First-principles data

DFT-r2SCAN run on ordinary Ga–O bond near the interface between the HfO2 film and the GaN(0001) surface, 0.0 Å into the GaN from interface 1, the Ga face, (0001), of GaN against HfO2, total charge 0, reaction: among the atoms of Ga-O + H2, a step that breaks O-Hf, O-Hf, Hf-O, Hf-O, Hf-H, Hf-O, O-Hf and H-H and forms O-H, O-Hf, Hf-O, O-Hf, Hf-O, Hf-O, Hf-H and Hf-O (remark: one path at one site in one model; a more direct path may be much lower; may include a change elsewhere in the stack; the top is that of the reactants' approach, before the bond breaks; not checked against measurements) finished: forward barrier = 0.07 eV, reverse barrier = 0.17 eV